First-principles data

PdRbCsSi2 (P3m1, no. 156) / vdW-DF-C09 / theoretical bandgap: 0.4 eV
LaH2I (R-3m) / DD-r2SCANH / theoretical minimum direct band gap: 3.993 eV
TiCoPtAl (I-4m2) / EAM (force field) (remark: doubtful: it relaxed to a cell whose proportions differ from the given one's by over 8%; without LO-TO splitting) / highest Γ-point phonon frequency: 318 1/cm
B2 MoTa / DFT-r2SCAN / V/N: 17 A^3/atom
Sr4AuZn3 (Pmm2), -3% biaxial strain in the (001) plane, other dimensions held / vdW-DF-C09 (remark: doubtful) / E_strained − E_unstrained: 15.49 meV/atom
Zr6CO2 (P-31m, no. 162) / DFT-PBEsol / formation energy: -1.5 eV atom⁻¹
TiPtTe4 (P2/m) / r2SCAN+rVV10 (remark: doubtful: it includes the strain energy of another functional's geometry) / formation energy: -0.5 eV atom⁻¹
AgAlGeS4 (I-4) / DFT-r2SCAN (remark: doubtful) / CBM effective mass: 1.15 m₀